Calculated properties

Compound; Symmetry; Case; Theory; Volume [Å³ per atom]
La5 Sb6 Sc1; C2/m; -; PET-OMAD-S (machine-learned potential); 32.3
Ba2 Rh2 Zn1; C2/c; -; PBEsol; 23.5
Cl4 Cs1 In2 Tl1; P2/m; -; r2SCAN; 35.2
cobalt sesquioxide; Ia-3; -; r2SCAN; 8.7
Pd9InSn2; P4/mmm; -; PBEsol; 15.7
Ag3 As2 O8 Sc1; C2/m; (100) plane strained biaxially by +0.8%; PBEsol; 13.3
Br4 Cl2 Lu1 Y1; C2; -; rev-vdW-DF2; 32.5
Sr2Se3; P-1; -; r²SCAN+D3(BJ); 29.7